Calculated properties

Rh3PtGa2 (P2/m) was studied in AM05, where its theoretical band gap equals 0.0 eV.

Within HISS, Cd2Hg3Te5 (R3m) is found to have a theoretical band gap of 0.7 eV.